Simulation summary

optB88-vdW//r2SCAN+rVV10 predicts that the reaction Ru(cymene)(chd) → C16H21Ru* + H* (by C-H scission; Ru(cymene)(chd) = (1,3-cyclohexadiene)(p-cymene)ruthenium) at a full inhibitor layer of bis(dimethylamino)dimethylsilane (bound by SiMe2(NMe2)2 → SiC6H17N2* + ½ H2; 1.9 per nm²), less one molecule per cell, on clean Ru(0001) (simulation cell cross-section 1.57 nm²) (remark: not checked against measurements; the top may be a constrained point on the way into the layer) has a transition-state energy (relative to the separated reactants) of -0.18 eV and a shift of the transition-state energy by the inhibitor (inhibited less uninhibited surface, each at its best site) of 1.56 eV.